Calculated properties

At the r2SCAN on r2SCAN+rVV10 geometries level, a polar o-phase (Pca21) ZrO$_2$ (111) film with 5 layers of metal ions and vacuum on both sides (polar axis along c, 2 O replaced by NH on each surface per 46 Å² cell) (remark: not checked against measurements; sensitive to the arrangement of H) shows a vacuum level of the positively polarized surface relative to the negatively polarized surface of -1.26 eV. At the HSE06 on r2SCAN+rVV10 geometries level, a free-standing (101) film of 4 cation layers cut from polar orthorhombic (Pca21) Hf0.5Zr0.5O2 (polar axis c, Hf and Zr in alternate planes, 1×2 cell, with 1 × (O²⁻ added on the positive face and O²⁻ taken off on the negative face) per 74 Å² cell) (remark: not checked against measurements; it may have no barrier to the lower form; only metastable) shows a vacuum level of the positively polarized surface relative to the negatively polarized surface of 0.02 eV.